Calculated properties

When a substitutional beryllium impurity at the gallium site in monoclinic Ga2O3 (Ga site in a shell of 4 O, mean radius 1.84 Å, charge states 0 and -1 with net moments of 1 μB and 0 μB respectively) is calculated with r²SCAN (remark: from an extrapolated curve; such values missed their lab check), the lattice relaxation energy in charge state 0, starting from the relaxed structure of charge state -1 is 0.70 eV and the Huang–Rhys S of the final charge state 0 after a vertical transition at the geometry of charge state -1 is 17.
When the complex formed by a substitutional zirconium impurity at the silicon site and the oxygen vacancy in quartz (SiO2) (space group P3_221) (net spin moment: 0 μB for charge 0, 1 μB for charge -1) is calculated with HISS (remark: such values missed their lab check), the lattice relaxation energy in charge state 0, starting from the relaxed structure of charge state -1 is 1.12 eV, the Huang–Rhys S of the final charge state 0 after a vertical transition at the geometry of charge state -1 is 25, the effective vibrational energy ħΩ of the charge 0 state along the 0/-1 configuration coordinate is 35 meV, the lattice relaxation energy in charge state -1, starting from the relaxed structure of charge state 0 is 1.10 eV, the Huang–Rhys S of the final charge state -1 after a vertical transition at the geometry of charge state 0 is 25 and the effective vibrational energy ħΩ of the charge -1 state along the 0/-1 configuration coordinate is 35 meV.
We ran HSE06 on S on O's site in HfZrO4 (space group Pc) (on the O site with 1 Hf + 2 Zr neighbours at a mean 2.11 Å, net spin 0 μB at charge 0 and 1 μB at charge -1, in a metastable form at charge 0) (remark: such values missed their lab check) and found that its lattice relaxation energy in charge state 0, starting from the relaxed structure of charge state -1 is 0.88 eV, its Huang–Rhys S of the final charge state 0 after a vertical transition at the geometry of charge state -1 is 20, its effective vibrational energy ħΩ of the charge 0 state along the 0/-1 configuration coordinate is 37 meV and its effective vibrational energy ħΩ of the charge -1 state along the 0/-1 configuration coordinate is 31 meV.
When Ni on Ti's site in anatase TiO2 (space group I41/amd) (net spin 1 μB at charge +1 and 0 μB at charge 0) is calculated with HSE06 (remark: the same atoms are lower as another defect; a lower electronic state was found; from an extrapolated curve; such values missed their lab check), the lattice relaxation energy in charge state +1, starting from the relaxed structure of charge state 0 is 1.21 eV and the Huang–Rhys S of the final charge state +1 after a vertical transition at the geometry of charge state 0 is 31.
We ran HSE06 on Bi on Si's site in Si2N2O (space group Cmc21) (net spin 0 μB at charge -1 and 1 μB at charge -2) (remark: it has rearranged away from the named sites; one charge is never the lowest (negative U); such values missed their lab check) and found that its lattice relaxation energy in charge state -1, starting from the relaxed structure of charge state -2 is 1.31 eV, its Huang–Rhys S of the final charge state -1 after a vertical transition at the geometry of charge state -2 is 60, its effective vibrational energy ħΩ of the charge -1 state along the -1/-2 configuration coordinate is 18 meV, its lattice relaxation energy in charge state -2, starting from the relaxed structure of charge state -1 is 1.26 eV, its Huang–Rhys S of the final charge state -2 after a vertical transition at the geometry of charge state -1 is 72 and its effective vibrational energy ħΩ of the charge -2 state along the -1/-2 configuration coordinate is 14 meV.
We ran DD-r²SCAN on a substitutional magnesium impurity at the hafnium site in o-HfO2 (space group Pca2_1) (net spin moment: 0 μB for charge 0, 1 μB for charge -1) (remark: one charge is never the lowest (negative U); such values missed their lab check) and found that its lattice relaxation energy in charge state -1, starting from the relaxed structure of charge state 0 is 4.53 eV.
We ran HSE06 on the complex formed by a substitutional sulfur impurity at the nitrogen site and the gallium vacancy in GaN (spin state with total moment 3 μB for defect charge +1 and 2 μB for defect charge 0, metastable form of the defect at charge 0) (remark: the spin is unsure; such values missed their lab check) and found that its lattice relaxation energy in charge state +1, starting from the relaxed structure of charge state 0 is 0.60 eV, its Huang–Rhys S of the final charge state +1 after a vertical transition at the geometry of charge state 0 is 15, its effective vibrational energy ħΩ of the charge +1 state along the +1/0 configuration coordinate is 35 meV, its lattice relaxation energy in charge state 0, starting from the relaxed structure of charge state +1 is 0.57 eV, its Huang–Rhys S of the final charge state 0 after a vertical transition at the geometry of charge state +1 is 13 and its effective vibrational energy ħΩ of the charge 0 state along the +1/0 configuration coordinate is 37 meV.
We ran HISS on Mn on Ge's site in rutile GeO2 (space group P42/mnm) (net spin 3 μB at charge 0 and 4 μB at charge -1) (remark: such values missed their lab check) and found that its lattice relaxation energy in charge state 0, starting from the relaxed structure of charge state -1 is 1.20 eV, its Huang–Rhys S of the final charge state 0 after a vertical transition at the geometry of charge state -1 is 17, its effective vibrational energy ħΩ of the charge 0 state along the 0/-1 configuration coordinate is 66 meV, its lattice relaxation energy in charge state -1, starting from the relaxed structure of charge state 0 is 1.31 eV, its Huang–Rhys S of the final charge state -1 after a vertical transition at the geometry of charge state 0 is 18 and its effective vibrational energy ħΩ of the charge -1 state along the 0/-1 configuration coordinate is 67 meV.
When a substitutional copper impurity at the indium site in InP (net spin moment: 2 μB for charge 0, 1 μB for charge -1) is calculated with HISS (remark: such values missed their lab check), the lattice relaxation energy in charge state 0, starting from the relaxed structure of charge state -1 is 0.12 eV, the Huang–Rhys S of the final charge state 0 after a vertical transition at the geometry of charge state -1 is 7.5, the effective vibrational energy ħΩ of the charge 0 state along the 0/-1 configuration coordinate is 14 meV, the lattice relaxation energy in charge state -1, starting from the relaxed structure of charge state 0 is 0.14 eV, the Huang–Rhys S of the final charge state -1 after a vertical transition at the geometry of charge state 0 is 8.4 and the effective vibrational energy ħΩ of the charge -1 state along the 0/-1 configuration coordinate is 15 meV.
When a substitutional potassium impurity at the gallium site in CuAu-I GaAlAs2 (chemically ordered alloy) is calculated with r²SCAN with HSE06 band edges (remark: unreliable, as a larger cell changes the relaxation energy greatly), the Franck–Condon relaxation energy on hole trapping by the -2 charge state is 0.26 eV and the mean phonon energy ħω for hole capture at q = -2 is 17 meV.
We ran HISS on Sn on Hf's site in HfSiO4 (space group I41/amd) (net spin 0 μB at charge 0 and 1 μB at charge -1) (remark: one charge is never the lowest (negative U); such values missed their lab check) and found that its lattice relaxation energy in charge state 0, starting from the relaxed structure of charge state -1 is 1.54 eV, its Huang–Rhys S of the final charge state 0 after a vertical transition at the geometry of charge state -1 is 28, its effective vibrational energy ħΩ of the charge 0 state along the 0/-1 configuration coordinate is 51 meV, its lattice relaxation energy in charge state -1, starting from the relaxed structure of charge state 0 is 1.58 eV, its Huang–Rhys S of the final charge state -1 after a vertical transition at the geometry of charge state 0 is 30 and its effective vibrational energy ħΩ of the charge -1 state along the 0/-1 configuration coordinate is 48 meV.
We ran DD-r²SCAN on the complex formed by a substitutional boron impurity at the carbon site and the carbon vacancy in 4H-SiC (C_k–C_k site pair, M(q = +1) = 0 μ_B, M(q = 0) = 1 μ_B) (remark: such values missed their lab check) and found that its lattice relaxation energy in charge state +1, starting from the relaxed structure of charge state 0 is 0.65 eV, its Huang–Rhys S of the final charge state +1 after a vertical transition at the geometry of charge state 0 is 15, its effective vibrational energy ħΩ of the charge +1 state along the +1/0 configuration coordinate is 40 meV, its lattice relaxation energy in charge state 0, starting from the relaxed structure of charge state +1 is 0.59 eV, its Huang–Rhys S of the final charge state 0 after a vertical transition at the geometry of charge state +1 is 14 and its effective vibrational energy ħΩ of the charge 0 state along the +1/0 configuration coordinate is 38 meV.
We ran r²SCAN on a substitutional gold impurity at the zinc site in ZnO (net spin moment: 1 μB for charge +2, 0 μB for charge +1) (remark: one charge would lose its carrier to a band; depends on the cell's size; from an extrapolated curve; such values missed their lab check) and found that its lattice relaxation energy in charge state +2, starting from the relaxed structure of charge state +1 is 0.26 eV and its Huang–Rhys S of the final charge state +2 after a vertical transition at the geometry of charge state +1 is 7.0.
When a substitutional zirconium impurity at the cadmium site in CdTe (net spin moment: 0 μB for charge +2, 1 μB for charge +1) is calculated with HSE06 (remark: such values missed their lab check), the lattice relaxation energy in charge state +2, starting from the relaxed structure of charge state +1 is 0.25 eV, the Huang–Rhys S of the final charge state +2 after a vertical transition at the geometry of charge state +1 is 17, the effective vibrational energy ħΩ of the charge +2 state along the +2/+1 configuration coordinate is 14 meV, the lattice relaxation energy in charge state +1, starting from the relaxed structure of charge state +2 is 0.25 eV, the Huang–Rhys S of the final charge state +1 after a vertical transition at the geometry of charge state +2 is 17 and the effective vibrational energy ħΩ of the charge +1 state along the +2/+1 configuration coordinate is 14 meV.
When a vacancy of O in cubic Sc2O3 (space group Ia-3) (net spin 1 μB at charge +1 and 0 μB at charge 0) is calculated with HISS (remark: such values missed their lab check), the lattice relaxation energy in charge state +1, starting from the relaxed structure of charge state 0 is 0.95 eV, the Huang–Rhys S of the final charge state +1 after a vertical transition at the geometry of charge state 0 is 17, the effective vibrational energy ħΩ of the charge +1 state along the +1/0 configuration coordinate is 50 meV, the lattice relaxation energy in charge state 0, starting from the relaxed structure of charge state +1 is 0.91 eV, the Huang–Rhys S of the final charge state 0 after a vertical transition at the geometry of charge state +1 is 16 and the effective vibrational energy ħΩ of the charge 0 state along the +1/0 configuration coordinate is 49 meV.
We ran HISS on the complex formed by a substitutional arsenic dopant and a substitutional antimony dopant in Si (net spin moment: 0 μB for charge +2, 1 μB for charge +1) (remark: the pair isn't bound at some charges; such values missed their lab check) and found that its lattice relaxation energy in charge state +2, starting from the relaxed structure of charge state +1 is 0.15 eV, its Huang–Rhys S of the final charge state +2 after a vertical transition at the geometry of charge state +1 is 5.6, its effective vibrational energy ħΩ of the charge +2 state along the +2/+1 configuration coordinate is 26 meV, its lattice relaxation energy in charge state +1, starting from the relaxed structure of charge state +2 is 0.07 eV, its Huang–Rhys S of the final charge state +1 after a vertical transition at the geometry of charge state +2 is 3.9 and its effective vibrational energy ħΩ of the charge +1 state along the +2/+1 configuration coordinate is 19 meV.